According to B3LYP-D4/C-PCM with no outer waters, the [Pb(H2PO4)2(H2O)3] species in an aqueous medium (roughly square pyramidal, singlet, ligand bound by 2 phosphoryl O, protonated at phosphoryl O ×4; ligand, in any protonation state: phosphate) has a d_min(Pb–Ophosphoryl) of 2.452 Å, a longest ligand Pb–O(phosphoryl) bond distance of 2.486 Å, a shortest Pb–O(water) distance of 2.632 Å and a longest Pb–O(aqua) distance of 2.706 Å.